First-principles data

Task: estimate the LAK on r²SCAN geometries result for the P63mc phase of GaN incorporating 2.7×10²¹ Te atoms per cm³ in place of 6.25% of its N atoms (neutral dopants in a periodic supercell, undoped r2SCAN lattice parameters, without SOC) (remark: not checked against measurements; its carriers are neither clearly free nor bound; the valence band edge is ill-defined).
Answer: computed mean energy of the Te p level in the gap (above the valence band edge) 0.67 eV, computed bottom of the Te p level in the gap (above the valence band edge) 0.35 eV, computed top of the Te p level in the gap (above the valence band edge) 1.16 eV, filling of the Te p level in the gap 100 % and share on Te of the Te p level in the gap 39 %